Calculations on tetragonal MgIn<sub>2</sub>GeN<sub>4</sub> (space group I-42m) with HSE06 yield a calculated smallest direct gap of 1.989 eV, a hole mass (harmonic mean over directions) of 0.401 m_e, a shear modulus (Hill average) of 73.02 GPa, a Young's modulus (Hill average) of 189.0 GPa, an elastic constant C11 of 218.3 GPa and an elastic constant C12 of 115.0 GPa. With PBEsol, we obtain for tetragonal CaCu<sub>2</sub>SiO<sub>4</sub> (space group I-42m) a volume of 11.6 Å³/atom.